First-principles data

Mn2FePt2CoAl2 in P-4m2 by GGA-PBEsol => density ρ 10.85 g/cm³, average nearest-neighbor distance 2.549 Å, cell length a 4.170 Å, c-axis length 5.884 Å, mean distance d_avg of the 8 nearest atoms from the Pt site 2.552 Å
thortveitite-type Mg2As2O7 in C2/m, -1% uniaxial strain along [010] by PBEsol0 => strong optical absorption onset E_onset at 10 μm⁻¹ 7.130 eV, reflectance (589 nm) 6.283 %, refractive index n (λ = 589 nm) 1.669, optical extinction coefficient at a wavelength of 589 nm 0.000, refractive index n (λ = 193 nm) 1.908, optical extinction coefficient at a wavelength of 193 nm 0.050